Simulation summary

We ran PBEsol on RbHgBr3 [Pm-3m] and found that its heat of formation is -1.09 eV per atom.
When Co3RuNi4Si4 [P-1] is calculated with r2SCAN+rVV10 (remark: doubtful: it includes the strain energy of another functional's geometry), the heat of formation is -0.42 eV per atom.
We ran r2SCAN on Al$_{3}$Au$_{3}$Zr$_{2}$Sc [#38] and found that its heat of formation is -0.76 eV per atom.
When ZnCd$_{2}$Mg$_{2}$S$_{5}$ [#44] is calculated with PET-OMat-S (machine-learned potential), the heat of formation is -0.98 eV per atom.